At the HSE06 level, AlBP2 (P3m1) (on the lattice of GaBP2) shows a calculated band gap of 1.25 eV.

At the PBEsol level, a two-dimensional (2D) nanosheet of zinc aluminate shows an ionization potential of 4.69 eV.

According to PBE, ordered W0.25Mo0.75N (P-6m2) has a bulk modulus of 352 GPa.

At the PBE+D3 level, a two-dimensional (2D) nanosheet of ordered In0.5Ga0.5Te (remark: doubtful) shows an electron affinity of 4.07 eV.